Q: What does r2SCAN give for Ni5P4 (space group P63mc)?
A: The interband ε2 (0.5 eV) is 53, the interband ε2 (0.75 eV) is 36, the interband ε2 (1 eV) is 28, the interband ε2 (1.25 eV) is 31, the interband ε2 (1.5 eV) is 27 and the interband ε2 (2 eV) is 21.

Q: What does r2SCAN give for Y7Sn3C2 (space group I4/mmm)?
A: The interband ε2 (0.5 eV) is 27, the interband ε2 (0.75 eV) is 15, the interband ε2 (1 eV) is 13, the interband ε2 (1.25 eV) is 16, the interband ε2 (1.5 eV) is 16 and the interband ε2 (2 eV) is 17.